When Co2MnGa (Fm-3m) is measured, the ordered moment is 3 μB (L21, for Mn). At the DFT-r2SCAN level, Heusler Co2MnGa in Fm-3m shows an elastic tensor component C12 of 153.3 GPa, an elastic tensor component C44 of 157.8 GPa, a largest atomic spin magnetic moment of 2.945 μB, a VRH Poisson's ratio of 0.271, a longitudinal wave velocity of the polycrystalline aggregate of 6.065 km/s and a shear sound speed (polycrystalline) of 3.398 km/s.

According to vdW-DF-cx, monoclinic TaRuO4 in #14 has a largest atomic spin magnetic moment of 0.627 μB.